DFT results

r2SCAN+rVV10 with HSE06 band edges run on MoS₂ in P6₃/mmc, O_S, at the chemical potential limit most favorable to the defect (remark: The perfect crystal gains by a distortion that a defect or a carrier set off in another calculation, so it is probably unstable at 0 K, and these numbers are for the undistorted form) finished: formation energy with Fermi level in mid gap = 0.45 eV
r2SCAN with HSE06 band edges run on Lu₃B₅O₁₂ in Pmna, Si_B, lattice site 4h, frac. coords 0 0.46 0.15, in the growth limit where the defect forms most readily (remark: further charges may be stable) finished: formation energy with Fermi level in mid gap = 0.19 eV